{"formula": "RhCo5Ni2(100) surface", "sg": "No. 59", "case": "10.1-Å-thick slab", "xc": "DFT-PBEsol", "total magnetic moment per atom [μB/atom]": 1.4}
{"formula": "Sr2CaIn2As4", "sg": "No. 12", "xc": "DFT-PBEsol", "lowest zone-center optical phonon frequency (negative if imaginary) [1/cm]": 41.96}
{"formula": "Zr4NiZn3", "sg": "No. 123", "case": "Cd-for-Zn substitution (Cd_{Zn}) (site 2 of 2), substitution level 1/12", "xc": "vdW-DF2", "electronic density of states near the Fermi level (within about 0.4 eV) [states/eV per atom]": 0.837}
{"formula": "PtSnS", "sg": "No. 29", "case": "neutral interstitial Xe atom (Xe_{i}), 24-atom supercell, referenced to the pure elements", "xc": "DFT (LDA)", "remark": "doubtful: it includes the strain energy of another functional's geometry", "formation enthalpy [eV]": 8.0}
{"formula": "Cu6Zn6In", "sg": "C2/m", "case": "neutral In-on-Cu antisite (site 2 of 2), 26-atom cell, from the pure elements", "xc": "hybrid DFT (HSE06)", "remark": "doubtful: it includes the strain energy of another functional's geometry", "formation enthalpy [eV]": 1.5}
{"formula": "Mg5Rh6Cu(001) surface", "sg": "No. 71", "case": "6.5-Å-thick slab", "xc": "DFT-PBEsol", "work function φ [eV]": 4.4}
{"formula": "Ba4CaSn3O12", "sg": "No. 229", "case": "neutral Sn-site vacancy (V_{Sn}), 40-site supercell", "xc": "DFT-PBEsol", "average outward relaxation of the first-neighbor shell around the defect [Å]": 0.079, "max. displacement of host atoms [Å]": 0.227}
{"formula": "CsBr3", "sg": "R-3m", "case": "(11-20) surface, 12.8 Å film", "xc": "hybrid DFT (HSE06)", "VBM depth below vacuum [eV]": 7.1}
{"formula": "GaBNP", "case": "free-standing 2D crystal", "xc": "PBEsol+D3", "VBM depth below vacuum [eV]": 5.5}
{"formula": "Hg3SSe2", "sg": "No. 36", "xc": "DFT-PBEsol", "V/N [Å3/atom]": 28}
{"formula": "MgZr12Al3", "sg": "No. 123", "xc": "optB88-vdW", "electronic density of states near the Fermi level (within about 0.4 eV) [states/eV per atom]": 0.912}
{"formula": "ScAsSe", "sg": "Pnma", "case": "(001) surface, 9.0 Å film", "xc": "DFT (LDA)", "remark": "doubtful: it includes the strain energy of another functional's geometry", "specific surface energy [J/m²]": 0.9}
{"formula": "CdHg5Te6", "sg": "No. 156", "case": "neutral Te-site vacancy (V_{Te}) (site 5 of 6), 36-site supercell", "xc": "DFT-PBEsol", "calculated energy gap between occupied and unoccupied states [eV]": 0.000}
{"formula": "Ge2SeTe", "sg": "Pmc21", "case": "sheet, 2 layers", "xc": "DFT (LDA)", "remark": "doubtful: the cells may differ in a second way, such as a distortion that only some of them made, so their differences needn't come from the stated change", "calculated direct band gap [eV]": 0.609}
{"formula": "Ta5Nb2Co6(10-11) surface", "sg": "No. 166", "case": "12.6-Å-thick slab", "xc": "hybrid DFT (HSE06)", "electronic density of states near the Fermi level (within about 0.2 eV) [states/eV per atom]": 0.740}
{"formula": "Sc3IrO6", "sg": "R-3", "case": "Ca substituting for Sc, 1 in 12", "xc": "SOGGA", "remark": "doubtful: it includes the strain energy of another functional's geometry", "ΔE_sub [eV]": 2.1}
{"formula": "Sr3Pt7Au2", "sg": "No. 12", "case": "Ag-for-Au substitution (Ag_{Au}), substitution level 1/6", "xc": "hybrid DFT (HSE06)", "electronic density of states near the Fermi level (within about 0.4 eV) [states/eV per atom]": 0.401}
{"formula": "Sr2CuWO6", "sg": "No. 87", "xc": "hybrid DFT (HSE06)", "total magnetic moment per atom [μB/atom]": 0.1}
{"formula": "D022 TaNi3", "sg": "I4/mmm", "case": "(100) surface, 5.4 Å film", "xc": "r2SCAN+rVV10", "work function φ [eV]": 4.6}
{"formula": "CoCrAs2(100) surface", "sg": "No. 31", "case": "6.9-Å-thick slab", "xc": "DFT-PBEsol", "specific surface energy [J/m²]": 1.6}
{"formula": "CsRbOsO4", "sg": "I-4", "case": "(100) surface, 6.6 Å film", "xc": "HSEsol+SOC", "conduction band minimum below the vacuum level [eV]": 1.8}
{"formula": "Nb8Sn3AuC4", "sg": "No. 44", "xc": "DFT (r2SCAN)", "electronic density of states near the Fermi level (within about 0.4 eV) [states/eV per atom]": 0.484}
{"formula": "ordered Mo0.5W0.5STe", "sg": "No. 187", "case": "neutral W-site vacancy (V_{W}), 24-site supercell", "xc": "hybrid DFT (HSE06)", "remark": "doubtful: the moment doesn't fit the electron count, so bands are partly filled on this k-mesh", "calculated energy gap between occupied and unoccupied states [eV]": 0.000, "net spin magnetization integrated over the cell [μ_B]": 1, "largest local spin magnetic moment μ_spin [μ_B]": 0.078}
{"formula": "CaNi5Al7", "sg": "Imm2", "case": "neutral Al vacancy (next to 8 Al, 1 Ca and 5 Ni), 26-atom cell, from the pure elements", "xc": "DFT (LDA)", "remark": "doubtful: it includes the strain energy of another functional's geometry", "formation enthalpy [eV]": 2.5}
{"formula": "Ti2WCo", "sg": "No. 123", "case": "neutral Ti-site vacancy (V_{Ti}), 32-atom supercell, referenced to the pure elements", "xc": "r2SCAN+rVV10", "remark": "doubtful: it includes the strain energy of another functional's geometry", "formation enthalpy [eV]": 3.8}
{"formula": "Th2Pd2In", "sg": "P4/mbm", "case": "(100) surface, 7.8 Å film", "xc": "BEEF-vdW", "work function φ [eV]": 3.4}
{"formula": "YNiP2", "sg": "I-4m2", "case": "As substituting for P, 1 in 18", "xc": "DFT (r2SCAN)", "electronic density of states near the Fermi level (within about 0.4 eV) [states/eV per atom]": 0.322}
{"formula": "Ba6Ni5O15", "sg": "No. 155", "case": "Lu-for-Ba substitution (Lu_{Ba}) (8-fold site), substitution level 1/6", "xc": "DFT (r2SCAN)", "cell parameter a [Å]": 9.741, "cell length c [Å]": 12.78, "average nearest-neighbor distance at the 8-coordinate dopant site [Å]": 2.478, "volumetric strain based on volume per atom [%]": -3.749}
{"formula": "MgY2HfO6", "sg": "No. 14", "case": "neutral Mg-site vacancy (V_{Mg}), 40-atom supercell, referenced to the pure elements", "xc": "DFT (r2SCAN)", "formation enthalpy [eV]": 10.0}
{"formula": "MgPb3SnS5", "sg": "Cm", "case": "neutral Pb interstitial, 30-atom cell", "xc": "hybrid DFT (HSE06)", "calculated widest DOS gap near the Fermi level E_F [eV]": 0.703, "calculated energy gap between occupied and unoccupied states [eV]": 0.703}
{"formula": "Ti4Nb2Mo", "sg": "No. 2", "xc": "DFT-PBEsol", "V/N [Å3/atom]": 17}
{"formula": "GdLuTi4Ir4", "sg": "No. 65", "xc": "SevenNet-0 (machine-learned potential)", "remark": "doubtful: it relaxed to a cell whose proportions differ from the given one's by over 8%", "formation energy per atom [eV/atom]": -0.9}